When SnSiO3 (P2/c) is calculated with HSE06 hybrid DFT (remark: doubtful: it includes the strain energy of another functional's geometry), the ΔHf is -2.2 eV atom⁻¹.
When Cu2CdIn2Se5 (Cm) is calculated with r2SCAN meta-GGA, the ΔHf is -0.6 eV atom⁻¹.
We ran rev-vdW-DF2 on HfTiSnS6 (Cm) and found that its ΔHf is -1.2 eV atom⁻¹.
When ZnMg2S3 (P3m1) is calculated with vdW-DF, the ΔHf is -1.5 eV atom⁻¹.